DFT results

The neutral nitrogen vacancy in C4 Hf8 N1 in R-3m, no. 166 (N-rich) was studied in DFT (r2SCAN), where its ΔEf equals 3.41 eV.

Within DFT (r2SCAN), the neutral cobalt vacancy in Co3 Pt3 Ti2 in Pmmm, no. 47 (Co-rich) is found to have a ΔEf of 1.35 eV.

Within HSE06+D3, the neutral selenium vacancy in bismuth diselenide in C2/m, no. 12 (Se-rich) is found to have a ΔEf of 0.93 eV.

Within DFT (r2SCAN), the neutral oxygen vacancy in Ca1 Hf7 O16 Sr1 in R3, no. 146 (O-rich) is found to have a ΔEf of 6.22 eV.

Within r2SCAN+U, a neutral O vacancy in ZnMnSiO4 in R-3 (O-rich) is found to have a ΔEf of 5.28 eV.

Within r2SCAN+rVV10, the neutral zinc vacancy in Rb1 Sc1 Te3 Zn1 in Cmcm, no. 63 (Zn-rich) is found to have a ΔEf of 2.13 eV.

A neutral S vacancy in CsSbS2 in P21/c (S-rich) was studied in DFT (r2SCAN), where its ΔEf equals 1.71 eV.

The neutral indium vacancy in In1 N3 Zr4 in P63/mmc, no. 194 (In-rich) was studied in DFT (r2SCAN), where its ΔEf equals 2.66 eV.

The neutral manganese vacancy in Al5 Mn1 in P-62m, no. 189 (Mn-rich) was studied in DFT (r2SCAN), where its ΔEf equals 1.98 eV.

The neutral iron vacancy in Co1 Fe3 in P4/mmm, no. 123 (Fe-rich) was studied in DFT (r2SCAN), where its ΔEf equals 2.02 eV.

Within DFT (PBEsol), the neutral zinc vacancy in Au3 Ba3 Zn2 in Cmcm, no. 63 (Zn-rich) is found to have a ΔEf of 0.51 eV.

The neutral strontium vacancy in Au2 Ge2 Sr1 in I4/mmm, no. 139 (Sr-rich) was studied in DFT-LDA, where its ΔEf equals 3.83 eV.

The neutral nitrogen vacancy in Hf2 N1 Zr1 in Cmmm, no. 65 (N-rich) was studied in DFT (r2SCAN), where its ΔEf equals 4.46 eV.

The neutral oxygen vacancy in La2 O5 Zn2 in Pnma, no. 62 (O-rich) was studied in DFT (r2SCAN), where its ΔEf equals 4.88 eV.

A neutral O vacancy in MgIrO4 in P21/c (O-rich) was studied in DFT (r2SCAN), where its ΔEf equals 1.96 eV.

The neutral scandium vacancy in In1 Pd1 Sc2 in P4/mmm, no. 123 (Sc-rich) was studied in DFT (r2SCAN), where its ΔEf equals 1.59 eV.

Within r2SCAN+U, the neutral chromium vacancy in Cr1 Ge1 O4 in Cmmm, no. 65 (Cr-rich) is found to have a ΔEf of 9.59 eV.

Within DFT (r2SCAN), the neutral nitrogen vacancy in Ca4 N2 S1 in Pnma, no. 62 (N-rich) is found to have a ΔEf of 3.71 eV.

Within DFT (r2SCAN), the neutral oxygen vacancy in Ca2 Ir1 O6 Pt1 in C2/m, no. 12 (O-rich) is found to have a ΔEf of 2.78 eV.

The neutral oxygen vacancy in Ge1 O4 Sn1 in P21/c, no. 14 (O-rich) was studied in r2SCANh, where its ΔEf equals 4.56 eV.

Within r2SCAN+U, a neutral O vacancy in RbFeBP2O8(OH) in P21/c (O-rich) is found to have a ΔEf of 3.95 eV.

Within DFT (r2SCAN), the neutral lanthanum vacancy in La3 O6 Y1 in Ia-3, no. 206 (La-rich) is found to have a ΔEf of 12.58 eV.

The neutral zinc vacancy in Bi2 Sn1 Zn1 in I-42d, no. 122 (Zn-rich) was studied in r2SCAN+rVV10, where its ΔEf equals 0.37 eV.

The neutral nickel vacancy in strontium nickel tungstate in I4/m, no. 87 (Ni-rich) was studied in r2SCAN+U, where its ΔEf equals 4.82 eV.